{"compound": "aqueous [VCl2(H2O)4]⁺", "system": "octahedral, triplet", "method": "B3LYP-D4/C-PCM with 12 explicit outer waters", "mean bond length from V to Cl [Å]": 2.431, "mean bond length from V to water [Å]": 2.011, "number of hydrogen bonds donated to the outer waters": 8, "number of hydrogen bonds accepted from the outer waters": 5}